Calculated properties

Cs$_2$H$_2$P$_2$O$_7$ (C2/c, monoclinic) was studied in DFT-r2SCAN, where its O 2p PDOS per atom integrated over occupied states equals 5.0 and its normalized first moment of the occupied O 2p projected density of states about the VBM equals -2.55 eV.